Calculated properties

reaction Mo((CH3)3CN)2Cl2(g) + 2 HCHO(g) → Mo(s) + 3/2 CH3C(CH2)CH3(g) + 2 HCN(g) + 2 CO(g) + 3 H2(g) + 2 HCl(g); rev-vdW-DF2 (remark: this method missed its lab check, putting depositions too far uphill); electronic energy change of the reaction, ΔE: 6.86 eV; reaction free energy at 200 °C with each gas at 1 bar: 0.75 eV; reaction free energy at 300 °C with each gas at 1 bar: -0.31 eV; reaction free energy at 400 °C with each gas at 1 bar: -1.38 eV
reaction Rh(acac)3(g) + 9 (CH3)2NNH2(g) → Rh(s) + 9 CH3NCH2(g) + 9 HCN(g) + 6 CO(g) + 39/2 H2(g), acac: acetylacetonate; RPBE//rev-vdW-DF2 (remark: this method missed its lab check, putting depositions too far uphill); electronic energy change of the reaction, ΔE: 20.12 eV; reaction free energy at 200 °C with each gas at 1 bar: -8.91 eV; reaction free energy at 300 °C with each gas at 1 bar: -13.76 eV; reaction free energy at 400 °C with each gas at 1 bar: -18.65 eV
reaction RuOF4(g) + 2 NH3(g) → Ru(s) + N2(g) + H2O(g) + 4 HF(g); RPBE//rev-vdW-DF2 (remark: this method missed its lab check, putting depositions too far uphill); electronic energy change of the reaction, ΔE: -2.98 eV; reaction free energy at 200 °C with each gas at 1 bar: -5.10 eV; reaction free energy at 300 °C with each gas at 1 bar: -5.50 eV; reaction free energy at 400 °C with each gas at 1 bar: -5.91 eV